Task: estimate the transition-state theory on rev-vdW-DF2//r²SCAN+rVV10 result for the etch step (*O)3SiCl + HF(g) → (*O)2SiClF + *OH (HF breaking the Si-O back bond) on amorphous SiO2 with 4.1 OH per nm² (at the Si that starts bonded to O at 1.61, O at 1.63, O at 1.64 and Cl at 2.01 Å, whose 1.64 Å bond breaks, 1.45 nm² cell) (remark: r2SCAN+rVV10 missed its lab check on barriers; one patch of a glass that a learned potential made; one site of one small amorphous model; the surface is metastable, as it has a lower form).
Answer: log10 of the rate of crossing the barrier in s⁻¹ (from the gas at 1 Torr, per free site, 250 °C) -3.7, log10 of the rate of crossing the barrier in s⁻¹ (from the gas at 1 Torr, per free site, 600 °C) -1.2, log10 of the rate constant of crossing the barrier in s⁻¹ (from the adsorbed state, 25 °C) -8.4, log10 of the rate constant of crossing the barrier in s⁻¹ (from the adsorbed state, 250 °C) 0.4 and log10 of the rate constant of crossing the barrier in s⁻¹ (from the adsorbed state, 600 °C) 5.1

Task: estimate the transition-state theory on rev-vdW-DF2//r²SCAN+rVV10 result for the reaction SiH4(g) → SiH3* + H* (dissociative adsorption; SiH3 goes to the C atom and H to the Si atom) at an atom of a step's edge and a top atom bonded to it (bare Si and bare C) on stepped 4H-SiC(000-1) surface with bilayer steps, H-terminated except at the reaction site (surface cell area 2.62 nm²) (remark: r2SCAN+rVV10 missed its lab check on barriers).
Answer: log10 of the rate of crossing the barrier in s⁻¹ (from the gas at 1 Torr, per free site, 1100 °C) 2.6, log10 of the rate of crossing the barrier in s⁻¹ (from the gas at 1 Torr, per free site, 1350 °C) 2.7 and log10 of the rate of crossing the barrier in s⁻¹ (from the gas at 1 Torr, per free site, 1600 °C) 2.8

Task: estimate the transition-state theory on HSE06-D3(BJ)//r²SCAN+rVV10 result for the reaction SiHCl(g) + H* → SiH2Cl* (insertion in a surface bond) at a surface Si atom on hydrogen-terminated Si(110) surface (surface cell area 1.25 nm²) (remark: not checked against measurements).
Answer: log10 of the rate of crossing the barrier in s⁻¹ (from the gas at 1 Torr, per free site, 1000 °C) 4.3, log10 of the rate constant of crossing the barrier in s⁻¹ (from the adsorbed state, 400 °C) 11.4, log10 of the rate constant of crossing the barrier in s⁻¹ (from the adsorbed state, 600 °C) 11.6, log10 of the rate constant of crossing the barrier in s⁻¹ (from the adsorbed state, 800 °C) 11.8 and log10 of the rate constant of crossing the barrier in s⁻¹ (from the adsorbed state, 1000 °C) 11.9

Q: What does transition-state theory on ωB97M-V//r²SCAN+rVV10 give for the reaction GaCH3(g) + H* → GaH(CH3)* (insertion in a surface bond) at a surface N atom on hydrogen-terminated GaN(000-1) surface (θ(H) = 3/4, in-plane cell area 1.05 nm²) (remark: not checked against measurements)?
A: The log10 of the rate of crossing the barrier in s⁻¹ (from the gas at 1 Torr, per free site, 700 °C) is 1.5, the log10 of the rate of crossing the barrier in s⁻¹ (from the gas at 1 Torr, per free site, 900 °C) is 1.7, the log10 of the rate of crossing the barrier in s⁻¹ (from the gas at 1 Torr, per free site, 1100 °C) is 1.9, the log10 of the rate constant of crossing the barrier in s⁻¹ (from the adsorbed state, 700 °C) is 6.4, the log10 of the rate constant of crossing the barrier in s⁻¹ (from the adsorbed state, 900 °C) is 7.6 and the log10 of the rate constant of crossing the barrier in s⁻¹ (from the adsorbed state, 1100 °C) is 8.4.

Task: estimate the transition-state theory on rev-vdW-DF2//r²SCAN+rVV10 result for the etch step (*N)2(*NH)SiF + HF(g) → (*N)2SiF2···*NH2 (HF adding across the Si-N back bond (to *NH); biaxially strained by -4%) on β-Si3N4(0001) with 6.0 NH2 and 6.0 NH per nm² (1.38 nm² cell) (remark: r2SCAN+rVV10 missed its lab check on barriers; a lower path may exist).
Answer: log10 of the rate of crossing the barrier in s⁻¹ (from the gas at 1 Torr, per free site, 25 °C) -13.1, log10 of the rate of crossing the barrier in s⁻¹ (from the gas at 1 Torr, per free site, 250 °C) -6.5, log10 of the rate of crossing the barrier in s⁻¹ (from the gas at 1 Torr, per free site, 600 °C) -3.0, log10 of the rate constant of crossing the barrier in s⁻¹ (from the adsorbed state, 25 °C) -10.6, log10 of the rate constant of crossing the barrier in s⁻¹ (from the adsorbed state, 250 °C) -1.0 and log10 of the rate constant of crossing the barrier in s⁻¹ (from the adsorbed state, 600 °C) 4.0

Task: estimate the transition-state theory on rev-vdW-DF2//r²SCAN+rVV10 result for the reaction SiH2Cl2(g) → SiH2Cl* + Cl* (dissociative adsorption) at two bonded surface atoms (bare Ge and bare Ge) on otherwise H-covered Ge(110) (1.36 nm² cell) (remark: r2SCAN+rVV10 missed its lab check on barriers).
Answer: log10 of the rate of crossing the barrier in s⁻¹ (from the gas at 1 Torr, per free site, 300 °C) -1.7, log10 of the rate of crossing the barrier in s⁻¹ (from the gas at 1 Torr, per free site, 400 °C) -1.3, log10 of the rate of crossing the barrier in s⁻¹ (from the gas at 1 Torr, per free site, 500 °C) -1.0, log10 of the rate constant of crossing the barrier in s⁻¹ (from the adsorbed state, 300 °C) 6.8, log10 of the rate constant of crossing the barrier in s⁻¹ (from the adsorbed state, 400 °C) 7.5 and log10 of the rate constant of crossing the barrier in s⁻¹ (from the adsorbed state, 500 °C) 8.0

Q: What does transition-state theory on RPBE//r²SCAN+rVV10 give for the reaction BCl3(g) + H* → BCl2* + HCl(g) (exchange with a surface group; the two bonds swap partners) at a surface Ge atom next to Si on hydrogen-terminated Si(001)-2×1 surface (surface cell area 2.36 nm²) (remark: not checked against measurements)?
A: The log10 of the rate of crossing the barrier in s⁻¹ (from the gas at 1 Torr, per free site, 400 °C) is -11.7, the log10 of the rate of crossing the barrier in s⁻¹ (from the gas at 1 Torr, per free site, 600 °C) is -8.4, the log10 of the rate of crossing the barrier in s⁻¹ (from the gas at 1 Torr, per free site, 800 °C) is -6.3 and the log10 of the rate of crossing the barrier in s⁻¹ (from the gas at 1 Torr, per free site, 1000 °C) is -4.8.

Task: estimate the transition-state theory on rev-vdW-DF2//r²SCAN+rVV10 result for the etch step CH2F2(g) → CH2F (on 1 O) + F (on 1 Zr) (CH2F2 breaking its C-F bond) on bare (-111) surface of monoclinic ZrO2 (1.33 nm² supercell) (remark: not checked against measurements).
Answer: log10 of the rate of crossing the barrier in s⁻¹ (from the gas at 1 Torr, per free site, 25 °C) -9.8, log10 of the rate of crossing the barrier in s⁻¹ (from the gas at 1 Torr, per free site, 250 °C) -5.0, log10 of the rate of crossing the barrier in s⁻¹ (from the gas at 1 Torr, per free site, 600 °C) -2.2, log10 of the rate constant of crossing the barrier in s⁻¹ (from the adsorbed state, 25 °C) -8.4, log10 of the rate constant of crossing the barrier in s⁻¹ (from the adsorbed state, 250 °C) 0.7 and log10 of the rate constant of crossing the barrier in s⁻¹ (from the adsorbed state, 600 °C) 5.6

Q: What does transition-state theory on ωB97M-V//r²SCAN+rVV10 give for the ligand transfer F* + SiHCl(CH3)2 → Cl* + SiHF(CH3)2, which hands Cl to a top Zr atom (originally bonded to 6 F) on (100) crystal plane of beta-phase ZrF4, as a surface (surface unit cell of 1.54 nm²) (remark: r2SCAN+rVV10 missed its lab check on barriers)?
A: The log10 of the rate of crossing the barrier in s⁻¹ (from the gas at 1 Torr, per free site, 150 °C) is -0.3, the log10 of the rate of crossing the barrier in s⁻¹ (from the gas at 1 Torr, per free site, 250 °C) is -0.3, the log10 of the rate of crossing the barrier in s⁻¹ (from the gas at 1 Torr, per free site, 350 °C) is -0.2, the log10 of the rate constant of crossing the barrier in s⁻¹ (from the adsorbed state, 150 °C) is 1.1, the log10 of the rate constant of crossing the barrier in s⁻¹ (from the adsorbed state, 250 °C) is 3.1 and the log10 of the rate constant of crossing the barrier in s⁻¹ (from the adsorbed state, 350 °C) is 4.5.